DFT results

Crystal & Space group & Functional & Cell volume per atom [A^3/atom] \\
\hline
ordered Mg0.75Zn0.25Se & No. 65 & SevenNet-0 (machine-learned potential) & 20.6 \\
Hf1 Ni1 Si2 & No. 123 & LAK & 14.3 \\